Simulation summary

When HfPd6In in P4/mmm is calculated with HSE06, the enthalpy of formation is -0.9 eV per atom.
We ran PBEsol on TaNbRu4Pt2 in I4/mmm and found that its enthalpy of formation is -0.4 eV per atom.
We ran SevenNet-0 (machine-learned potential) on ScBiAs2O8 in Pnc2 and found that its enthalpy of formation is -1.7 eV per atom.
When CsRbSr2Bi2 in P4mm is calculated with LDA, the enthalpy of formation is -0.8 eV per atom.
When YPtAuAg in I-4m2 is calculated with PET-OMat-S (machine-learned potential), the enthalpy of formation is -0.7 eV per atom.
We ran r2SCAN on Rh7Sn in Fm-3m and found that its enthalpy of formation is -0.1 eV per atom.
When IrRuO4 in Cmmm (1 + 1 superlattice) is calculated with SevenNet-l3i5 (machine-learned potential), the enthalpy of formation is -0.9 eV per atom.
When LaScNi2Ga2 in P-3m1 is calculated with PBEsol, the enthalpy of formation is -0.6 eV per atom.
We ran optB88-vdW on Sr3SnSe4 in Cmmm and found that its enthalpy of formation is -1.9 eV per atom.
When Rb2ZnSe2 in Ibam is calculated with r2SCAN, the enthalpy of formation is -1.2 eV per atom.
When Sr2CrO2Cl2 in I4/mmm is calculated with optB86b-vdW (remark: not the ground state; doubtful: it includes the strain energy of another functional's geometry), the enthalpy of formation is -2.5 eV per atom.
We ran HSE06 on SrRhNiGa2 in I-4m2 and found that its enthalpy of formation is -0.6 eV per atom.
We ran PET-MAD-S 1.6 (machine-learned potential) on Rb2CaZnF6 in Fm-3m and found that its enthalpy of formation is -3.3 eV per atom.
We ran PBEsol on RbKCsTiOF5 in Imm2 and found that its enthalpy of formation is -3.0 eV per atom.
We ran PBEsol on Mn2FePt9 in P-3m1 and found that its enthalpy of formation is -0.3 eV per atom.
When ScGeSb in P4/nmm is calculated with r²SCAN+rVV10, the enthalpy of formation is -0.6 eV per atom.
When YScSe2 in R-3m is calculated with PBEsol, the enthalpy of formation is -1.8 eV per atom.
When SrPbF6 in P312 is calculated with MS0, the enthalpy of formation is -2.7 eV per atom.
We ran SevenNet-l3i5+D3(BJ) (machine-learned potential) on Li2Ga2Se3S in C2 and found that its enthalpy of formation is -1.0 eV per atom.
We ran r²SCAN+D3(BJ) on SrCaGaSbO6 in I-4 and found that its enthalpy of formation is -2.5 eV per atom.
When SrAuO2 in C2/m is calculated with rVV10, the enthalpy of formation is -1.7 eV per atom.
When CsMg2Cd2P3 in P4mm is calculated with PET-OMat-S (machine-learned potential), the enthalpy of formation is -0.4 eV per atom.
When Bi4Se4I3Br in Cm is calculated with HSE06+D3(BJ), the enthalpy of formation is -0.6 eV per atom.
We ran BLYP on Ge3Si in Pmma and found that its enthalpy of formation is 0.0 eV per atom.
When CdSnF6 in P312 is calculated with PET-MAD-S 1.6 (machine-learned potential), the enthalpy of formation is -2.7 eV per atom.
We ran r2SCAN on CsBaP in P4/nmm and found that its enthalpy of formation is -0.9 eV per atom.
When CoPtCu10 in C2/m is calculated with vdW-DF-cx (remark: doubtful: it includes the strain energy of another functional's geometry), the enthalpy of formation is 0.0 eV per atom.
When Cd3Sn in Pm-3m is calculated with PBEsol, the enthalpy of formation is 0.0 eV per atom.
We ran LDA on Ca4Mn4Sn3Ge in I4mm (remark: not the ground state; doubtful: it includes the strain energy of another functional's geometry) and found that its enthalpy of formation is -0.2 eV per atom.
We ran r2SCAN on SrCa5Ge2O2 in I4/mmm and found that its enthalpy of formation is -1.7 eV per atom.
When KC in Immm is calculated with HSE06, the enthalpy of formation is 0.2 eV per atom.
When KNaH4N2 in Pm is calculated with RPA@r²SCAN, the enthalpy of formation is -0.3 eV per atom.